| formula | case | theory | remark | Ir 4f7/2 binding energy (referenced to the Fermi level, calibrated to one measured line) [eV] | ΔBE(Ir 4f7/2) vs. the substrate peak [eV] | initial-state contribution to the Ir 4f7/2 core-level shift relative to the substrate peak [eV] | final-state contribution to the Ir 4f7/2 core-level shift relative to the substrate peak [eV] |
|---|---|---|---|---|---|---|---|
| pristine Ir(111) | surface Ir atom (bonded to 9 Ir, and to N of the adsorbate; 0.2 Å above the adsorbate-free surface's top heavy atom; one of 3 alike) beside intact adsorbed Ta(NtBu)(NEt2)3, adsorbate coverage of 0.63 per nm² | r2SCAN ΔSCF on r2SCAN+rVV10 geometries | its lab check passed, but had no case like this | 60.61 | -0.20 | -0.30 | 0.10 |